{"compound": "amorphous In2O3", "system": "reaction In-O + CH3OH → In-OCH3 + H-O of one molecule with one In-O bond, at one 2.19 Å bond picked as typical, with the attacked In bonded to 6 O, and the leaving O to 4 In at angles of 97°, 98° and 99° to the bond, in the product", "method": "r2SCAN+rVV10", "remark": "a learned potential made the glass; other bonds change too; the molecule splits at another bond first; the attacked bond doesn't fully break", "r(In_attacked–O_leaving) [angstrom]": 2.31, "internuclear distance r between the attacked indium and the oxygen of the attacking molecule [angstrom]": 2.49, "O–H distance (O from the molecule, H the transferred atom) [angstrom]": 3.67, "distance between the leaving-group oxygen and the transferring hydrogen [angstrom]": 1.01}